First-principles data

ordered In0.6Al0.4Sb0.6As0.4 (Cm), at p = 2 GPa by r²SCAN => calculated band gap 0.69 eV